[r2SCAN, against HSE06's band edges] orthorhombic Zr3O3N2 in Cmcm, No. 63, Sc incorporated on the Zr sublattice (ScZr): donor energy level below the bottom of the conduction band = 3.21 eV, depth ΔE of the deepest defect level from the closer of E_c and E_v = 0.87 eV, E_A − E_V of the dopant = 0.87 eV
[a hydrogen-like model (on r2SCAN's band mass)] NiAs-type BaO in P63/mmc, No. 194, interstitial Li atom (Li(i)) (remark: a hydrogen-like estimate): donor energy level below the bottom of the conduction band = 0.02 eV, depth ΔE of the deepest defect level from the closer of E_c and E_v = 0.02 eV
[r2SCAN, against HSE06's band edges] orthorhombic BaTi4O9 in Pmmn, No. 59, interstitial Se atom (Se(i)): donor energy level below the bottom of the conduction band = 1.65 eV, acceptor energy level E_A measured from the top of the valence band = 2.96 eV, depth ΔE of the deepest defect level from the closer of E_c and E_v = 2.13 eV
[r2SCAN+rVV10, against HSE06's band edges] monoclinic Ga2Se5 in C2/m, No. 12, interstitial Ni atom (Ni(i)): donor energy level below the bottom of the conduction band = 0.92 eV, acceptor energy level E_A measured from the top of the valence band = 1.68 eV, depth ΔE of the deepest defect level from the closer of E_c and E_v = 0.93 eV
[r2SCAN, against HSE06's band edges] layered perovskite La2Ti2O7 in P21, No. 4, Fe incorporated on the Ti sublattice (FeTi): donor energy level below the bottom of the conduction band = 2.79 eV, acceptor energy level E_A measured from the top of the valence band = 1.88 eV, depth ΔE of the deepest defect level from the closer of E_c and E_v = 1.88 eV
[r2SCAN, against HSE06's band edges] monoclinic InAl3N4 in Cm, No. 8, Cr incorporated on the Al sublattice (CrAl): donor energy level below the bottom of the conduction band = 1.37 eV, acceptor energy level E_A measured from the top of the valence band = 3.22 eV, depth ΔE of the deepest defect level from the closer of E_c and E_v = 1.37 eV
[r2SCAN, against HSE06's band edges] monoclinic Al2Ge2O7 in C2/c, No. 15, interstitial Au atom (Au(i)): donor energy level below the bottom of the conduction band = 1.44 eV, depth ΔE of the deepest defect level from the closer of E_c and E_v = 1.44 eV
[r2SCAN, against HSE06's band edges] HfZrO4 in P-4m2, Bi on Hf's site: donor energy level below the bottom of the conduction band = 3.91 eV, acceptor energy level E_A measured from the top of the valence band = 2.05 eV, depth ΔE of the deepest defect level from the closer of E_c and E_v = 2.05 eV
[r2SCAN, against HSE06's band edges] cubic Bi3Ga5O12 in Ia-3d, No. 230, interstitial H atom (H(i)): donor energy level below the bottom of the conduction band = 1.25 eV, depth ΔE of the deepest defect level from the closer of E_c and E_v = 1.25 eV, acceptor energy level E_A measured from the top of the valence band = 3.16 eV, formation energy of H_i⁺ at the VBM relative to H2 gas = -1.35 eV
[r2SCAN, against HSE06's band edges] WMoO6 in Amm2, Nb on W's site: donor energy level below the bottom of the conduction band = 1.63 eV, acceptor energy level E_A measured from the top of the valence band = 1.10 eV, depth ΔE of the deepest defect level from the closer of E_c and E_v = 1.10 eV
[r2SCAN+rVV10, against HSE06's band edges] CdI2-type SiS2 in P-3m1, No. 164, interstitial O atom (O(i)): donor energy level below the bottom of the conduction band = 2.02 eV, depth ΔE of the deepest defect level from the closer of E_c and E_v = 0.20 eV
[r2SCAN+rVV10, against HSE06's band edges] triclinic NbSe2Cl2 in P-1, No. 2, Ti incorporated on the Se sublattice (TiSe): donor energy level below the bottom of the conduction band = 0.96 eV, acceptor energy level E_A measured from the top of the valence band = 1.44 eV, depth ΔE of the deepest defect level from the closer of E_c and E_v = 0.92 eV
[r2SCAN+rVV10, against HSE06's band edges] rhombohedral Cd4ZnTe5 in R3m, No. 160, Ge incorporated on the Te sublattice (GeTe): donor energy level below the bottom of the conduction band = 1.35 eV
[r2SCAN, against HSE06's band edges] orthorhombic LaGaO3, interstitial Li atom (Li(i)): donor energy level below the bottom of the conduction band = 0.17 eV, depth ΔE of the deepest defect level from the closer of E_c and E_v = 0.17 eV
[r2SCAN, against HSE06's band edges] tetragonal HfZr3O8 in I-42m, No. 121, interstitial Sc atom (Sc(i)): donor energy level below the bottom of the conduction band = 1.23 eV, acceptor energy level E_A measured from the top of the valence band = 4.99 eV, depth ΔE of the deepest defect level from the closer of E_c and E_v = 1.74 eV
[r2SCAN, against HSE06's band edges] monoclinic Cd2Ge2AsP3 in C2, No. 5, interstitial Fe atom (Fe(i)): donor energy level below the bottom of the conduction band = 0.19 eV, depth ΔE of the deepest defect level from the closer of E_c and E_v = 0.30 eV